Calculated properties

* HfTaV4 (R-3m): PET-MAD-S 1.6 (machine-learned potential) volume 16 Å³/atom
* AlAs₂GaIn₂Sb₂ (Pmm2): RPBE volume 31 Å³/atom